We ran DFT-r2SCAN on a neutral Ca-on-Ba antisite in BaCaN4 (space group C2) (24-atom cell) and found that its mean outward shift of the defect site's first shell of neighbours is -0.162 Å and its largest shift of a host atom is 0.278 Å.
We ran r2SCAN+D3(BJ) on neutral Ti_Zr in Zr2TiSn2Se10 (space group C2/m) (30-atom cell) and found that its mean outward shift of the defect site's first shell of neighbours is -0.102 Å and its largest shift of a host atom is 0.122 Å.